Calculated properties

Calculations on ordered Ge0.75Si0.25 in P3m1 ((0001) plane strained biaxially by +1.5%, remaining dimensions unchanged) with GGA-PBEsol yield an energy difference ΔE with respect to the unstrained lattice of 5.642 meV per atom and a mean in-plane stress σ∥ (positive = tensile) of 2.635 GPa.
Calculations on GeSi3O8 in Cmmm (+1% biaxial strain in the (001) plane, other dimensions held) with MACE-MPA-0 (machine-learned potential) yield an energy difference ΔE with respect to the unstrained lattice of 2.689 meV per atom and a mean in-plane stress σ∥ (positive = tensile) of 4.926 GPa.
Calculations on Ru4GeSi3 in R3 (+2.4% uniaxial strain along [0001]) with r²SCAN yield an energy difference ΔE with respect to the unstrained lattice of 7.636 meV per atom and a uniaxial normal stress (compression negative) of 7.667 GPa.
With PBE+D3(BJ), we obtain for 4H-SnS2 ((0001) plane strained biaxially by +1.6%) an energy difference ΔE with respect to the unstrained lattice of 5.114 meV per atom and a mean in-plane stress σ∥ (positive = tensile) of 2.205 GPa.
Calculations on rhombohedral Sb in R-3m (shear strain of +2.25% between the [0001] and [1-100] directions) with GGA-PBEsol yield an energy difference ΔE with respect to the unstrained lattice of 1.927 meV per atom and a τ of 0.924 GPa.
With PET-OMAD-S+D3(BJ) (machine-learned potential), we obtain for Sc2Au2O3Se3 in C2 (+0.5% uniaxial strain parallel to [100]) an energy difference ΔE with respect to the unstrained lattice of 0.208 meV per atom and a uniaxial normal stress (compression negative) of 0.804 GPa.
With PET-OMAD-S (machine-learned potential), we obtain for monoclinic HfO2 in P21/c (-2% uniaxial strain along [010]) an energy difference ΔE with respect to the unstrained lattice of 3.415 meV per atom and a uniaxial normal stress (compression negative) of -4.642 GPa.
Calculations on Hf2Sn2Se3S5 in Cm (shear strain of +3% between the [010] and [100] directions) with SevenNet-l3i5+D3(BJ) (machine-learned potential) yield an energy difference ΔE with respect to the unstrained lattice of 2.081 meV per atom and a τ of 0.949 GPa.
With GGA-PBE, we obtain for ordered Sn0.1Si0.4Ge0.5 in R3m ((11-20) plane strained biaxially by +2%, remaining dimensions unchanged) an energy difference ΔE with respect to the unstrained lattice of 8.723 meV per atom and a mean in-plane stress σ∥ (positive = tensile) of 2.927 GPa.
Calculations on Rh3PtNi2Al6 in P4mm (-1.5% biaxial strain in the (001) plane) with PET-OMat-S (machine-learned potential) yield an energy difference ΔE with respect to the unstrained lattice of 2.993 meV per atom and a mean in-plane stress σ∥ (positive = tensile) of -2.523 GPa.
Calculations on SnMoS4 in P-6m2 ((0001) plane strained biaxially by +1.5%) with LDA yield an energy difference ΔE with respect to the unstrained lattice of 6.501 meV per atom and a mean in-plane stress σ∥ (positive = tensile) of 3.597 GPa.
Calculations on rock-salt PbTe in Fm-3m (-1% biaxial strain in the (001) plane) with SevenNet-0 (machine-learned potential) yield an energy difference ΔE with respect to the unstrained lattice of 2.368 meV per atom and a mean in-plane stress σ∥ (positive = tensile) of -1.097 GPa.
With PET-OMat-S (machine-learned potential), we obtain for Pb2HfTiO6 in P4mm (-2% biaxial strain in the (001) plane) an energy difference ΔE with respect to the unstrained lattice of 5.335 meV per atom and a mean in-plane stress σ∥ (positive = tensile) of -2.623 GPa.
Calculations on K2TiF6 in P-3m1 (shear strain of +3% between the [11-20] and [1-100] directions) with PET-OMat-S (machine-learned potential) yield an energy difference ΔE with respect to the unstrained lattice of 0.788 meV per atom and a τ of 0.536 GPa.
Calculations on InGaAl2AsP2Sb in Pm (+1.5% shear strain between [001] and [010]) with WC yield an energy difference ΔE with respect to the unstrained lattice of 0.480 meV per atom and a τ of 0.416 GPa.
Calculations on ordered Ba0.75Sr0.25O in Pm-3m (uniaxial [001] strain of +4.5%, laterally clamped) with rigid-ion Morse (force field) yield an energy difference ΔE with respect to the unstrained lattice of 14.81 meV per atom and a uniaxial normal stress (compression negative) of 4.801 GPa.